Simulation summary

r²SCAN predicts that a neutral Ba vacancy in BaMnIrAs2 [I-4m2] (25-atom cell) (remark: not the ground state) has an average outward displacement of the defect's nearest neighbors of 0.021 angstrom and a maximum host-atom displacement of 0.197 angstrom.

vdW-DF-cx predicts that La2Sc2BiSb [I4mm] has a density of states N(E) averaged over approximately E_F ± 0.4 eV of 1.382 states/eV per atom.

r²SCAN predicts that the neutral point defect Zn_i in La6PtZn5 [C2/m, monoclinic] (36-atom cell) has a maximum host-atom displacement of 1.231 angstrom.

HSE06 gives HfZrTi2Pd4Cu4Al4 [I-42m, tetragonal] a theoretical band gap of 0.00 eV.

PBEsol gives a (100) slab of CaScTaIr2 (about 9 Å thick) a lattice constant a of 4.336 angstrom, a lattice parameter b of 10.90 angstrom, an average nearest-neighbor distance ⟨d_NN⟩ of 2.614 angstrom and a thickness d from the bottommost to the topmost atom of 6.867 angstrom.

SevenNet-0 (machine-learned potential) predicts that MnAg3S4 [I-42m, tetragonal] (remark: without LO-TO splitting) has a top zone-centre optical mode of 316 cm⁻¹.

PBEsol predicts that the point defect Lu_Ti in Ti3Ni4 [R-3, rhombohedral] (1 in 12) has a density of states N(E) averaged over approximately E_F ± 0.4 eV of 0.838 states/eV per atom.

r²SCAN predicts that the (11-20) surface of Sc4Ru2ZnGa [R-3m] (11.4 Å film) has an average nearest-neighbor distance ⟨d_NN⟩ of 2.745 angstrom, a slab thickness between the outermost nuclei of 9.336 angstrom and a shortest interatomic distance of 2.592 angstrom.

r²SCAN gives Cd5ZnS4Te2 [Pmm2, orthorhombic] a m_h* (harmonic average over directions) of 0.296 m_e.

r²SCAN gives the point defect Cu_Zn (site 1 of 2) in CdHgZnSe3 [P3m1, trigonal] (1 in 6) a total magnetic moment per cell of 0.990 μ_B and a largest atomic spin magnetic moment of 0.279 μ_B.

r²SCAN predicts that the neutral point defect Se_Ag (site 2 of 3) in Ag5SnSe6 [C2/m, monoclinic] (36-atom cell) has a density of states N(E) averaged over approximately E_F ± 0.4 eV of 0.350 states/eV per atom.

AM05 predicts that a neutral Ti-on-Sb antisite (next to 3 Ti and 3 Zr) in Zr3TiSb2As2 [P3m1] (32-atom cell, from the pure elements) (remark: doubtful: it includes the strain energy of another functional's geometry) has a defect formation enthalpy ΔH_f of 3.72 eV.

TASK predicts that Np2Se5 [P42/nmc] has a theoretical band gap of 0.00 eV.

r²SCAN gives Fe substituting for Sn in SnPtS2Se2 [C2] (1 in 4) a lattice constant a of 8.422 angstrom, a lattice parameter b of 8.264 angstrom, a unit-cell edge length c of 5.010 angstrom, an average bond length at the dopant site (6 nearest neighbors) of 2.635 angstrom and a relative change in mean atomic volume of -4.549 %.

PBEsol gives RaCa2Sb2 [P-3m1, trigonal] an elastic stiffness constant C13 of 21.51 GPa, an elastic stiffness constant C33 of 43.39 GPa, an elastic stiffness constant C44 of 23.99 GPa, a Poisson's ratio (Voigt–Reuss–Hill average) of 0.268, a polycrystalline longitudinal elastic wave velocity v_l of 3.420 km/s and a polycrystalline transverse sound velocity of 1.926 km/s.

r²SCAN+SOC gives the point defect Zn_Ga in HfNiGa [P-62m, hexagonal] (1 in 9) (remark: doubtful: it includes the strain energy of another functional's geometry) a ΔE_sub of 0.61 eV.